Calculated properties

1. Sc5Te6 [P-3m1]: r²SCAN+rVV10 nearest-neighbour Sc–Te distance 2.91 angstrom
2. Rb2KSbF6 [R3]: r2SCAN volume per atom 19.6 Å^3/atom
3. Mg4RhAu2 [R-3m]: r2SCAN 11 component of the elastic stiffness tensor in Voigt notation 135 GPa, 12 component of the elastic stiffness tensor in Voigt notation 65.7 GPa, 13 component of the elastic stiffness tensor in Voigt notation 56.5 GPa, 33 component of the elastic stiffness tensor in Voigt notation 127 GPa, 44 component of the elastic stiffness tensor in Voigt notation 36.1 GPa, 14 component of the elastic stiffness tensor in Voigt notation -3.6 GPa
4. CaRuZn [Imma]: r2SCAN imaginary part of the dielectric constant due to interband transitions at 0.5 eV 44, imaginary part of the dielectric constant due to interband transitions at 0.75 eV 44, imaginary part of the dielectric constant due to interband transitions at 1 eV 41, imaginary part of the dielectric constant due to interband transitions at 1.25 eV 31, imaginary part of the dielectric constant due to interband transitions at 1.5 eV 21, imaginary part of the dielectric constant due to interband transitions at 2 eV 19
5. EuHgPb [P63mc]: r2SCAN maximum sphere-projected spin moment 6.92 μ_B, stabilization energy of the best altermagnetic state over the best competing magnetic state -16 meV per magnetic atom
6. BaInTaO5 [C2/c]: r2SCAN (remark: elastically unstable) 11 component of the elastic stiffness tensor in Voigt notation 135 GPa, 12 component of the elastic stiffness tensor in Voigt notation 70.5 GPa, 13 component of the elastic stiffness tensor in Voigt notation 74.6 GPa, 22 component of the elastic stiffness tensor in Voigt notation 195 GPa, 23 component of the elastic stiffness tensor in Voigt notation 87.1 GPa, 33 component of the elastic stiffness tensor in Voigt notation 223 GPa
7. Nb2V3Ga [P63/mmc]: r2SCAN volume-specific absorption cross-section σ_abs/V of a small sphere in H₂O (400–700 nm) 11 μm²/μm³, volume-specific absorption cross-section σ_abs/V of a small sphere in H₂O (700–1350 nm) 4.1 μm²/μm³
8. BaRhV2O8 [P-3]: r2SCAN main component Vzz of the EFG tensor at V 1.65 ×10²¹ V/m², EFG asymmetry parameter η at the V site 0.00, absolute value of the nuclear quadrupole coupling constant of vanadium 2.07 MHz, position of the highest-frequency peak in the vanadium NQR spectrum 0.445 MHz